First-principles data

crystal; case; method; remark; result
amorphous HfO2 with 6.7 OH/nm²; "H2O adsorbed on a full inhibitor layer of butyl(dimethylamino)dimethylsilane (bound by SiMe2(nBu)(NMe2) + H* → SiC6H15* + C2H7N; 2.5 per nm²), 1.19 nm² cell"; r2SCAN+rVV10; "this method missed its lab check on layers' densities and losses; one patch of a glass that a learned potential made"; molecular adsorption energy (negative if bound) -1.08 eV
amorphous SiO2 with 4.1 OH/nm²; "reaction C2F3O2* + H2O → CF3COOH + OH* at a full inhibitor layer of CF3COOH (bound by CF3COOH + OH* → C2O2F3* + H2O; 3.4 per nm²), 1.45 nm² cell"; r2SCAN+rVV10; "an unconfirmed saddle; one patch of a glass that a learned potential made; the slab has a lower form"; "H-O distance at the transition state (a bond that the reaction forms) 1.45 Å; O-Si distance at the transition state (a bond that the reaction forms) 1.85 Å; O-H distance at the transition state (a bond that the reaction breaks) 1.05 Å; O-Si distance at the transition state (a bond that the reaction breaks) 1.81 Å; lower bound on the transition state's imaginary frequency 31 cm-1"
bare Ru(0001); "reaction C3H8ClSi* + H2O → SiMe3Cl + OH* at a full inhibitor layer of chlorotrimethylsilane (bound by SiMe3Cl → SiC3H8Cl* + ½ H2; 2.5 per nm²), 1.57 nm² cell"; optB88-vdW//r2SCAN+rVV10; "r2SCAN+rVV10 missed its lab check on layers' densities and losses; some of the layer's molecules broke further as it was packed"; reaction energy (from the separated reactants to the separated products, with the surface annealed) -0.47 eV
bare W(110) surface; "reaction C4H7O* → C3H7* + CO* at a full inhibitor layer of butanoic acid (bound by nPrCOOH → C4H7O* + O* + ½ H2; 4.0 per nm²), 1.48 nm² cell"; transition-state theory on optB88-vdW//r2SCAN+rVV10; "r2SCAN+rVV10 missed its lab check on layers' densities and losses; faster ways of decomposing weren't searched; the product can fall back, so it assumes a further step that takes 1 s; the products may lie far above their lowest places; with estimated vibrations"; "log10 of the net rate per site in s⁻¹, ignoring competing reactions (150 °C) -19.1; log10 of the net rate per site in s⁻¹, ignoring competing reactions (250 °C) -15.5"
bare Cu(110) surface; reaction Ru(EtCp)2 → Ru(EtCp)* + EtCp* (Ru(EtCp)2 = bis(ethylcyclopentadienyl)ruthenium), 1.08 nm² cell, gas at 10 Pa; transition-state theory on r2SCAN+rVV10; "this method missed its lab check on sticking probabilities; crowded by its periodic images; the saddle covers only part of the step; with estimated vibrations"; "log10 of the prefactor of the reaction from the adsorbed state in s⁻¹ (250 °C) 12.4; log10 of the rate constant of the reaction from the adsorbed state in s⁻¹ (250 °C) 3.1"
TiN(100) (clean surface); "reaction RuCpEt(CO)2 → Ru(C5H5)Et(CO)* + CO* (RuCpEt(CO)2 = dicarbonyl(cyclopentadienyl)(ethyl)ruthenium) at a full inhibitor layer of acetylacetone (enol) (bound by Hacac → C5H7O2* + ½ H2; 3.4 per nm²), 1.78 nm² cell, gas at 10 Pa"; transition-state theory on optB88-vdW//r2SCAN+rVV10; "not checked against measurements; from a constrained structure, not a true saddle; its electronic state is in doubt; the final products' energy is unknown; with estimated vibrations"; "log10 of the net rate per site in s⁻¹, ignoring competing reactions (150 °C) -44.0; log10 of the net rate per site in s⁻¹, ignoring competing reactions (250 °C) -36.0; log10 of the net rate per site in s⁻¹, ignoring competing reactions (350 °C) -30.5"